Computed values

Task: estimate the r²SCAN result for triclinic SnPbGe2Si8 [P1].
Answer: mean electron mass 0.23 electron masses

Q: What does r2SCAN+rVV10 give for monoclinic ordered Zn0.5Cd0.5AlAsO [P21]?
A: The mean electron mass is 0.16 electron masses.